Simulation summary

Ge2 H7 N3 O2 (space group P-1, No. 2) / mBJ (remark: doubtful) / hole mass (harmonic mean over directions) 5.385 m_e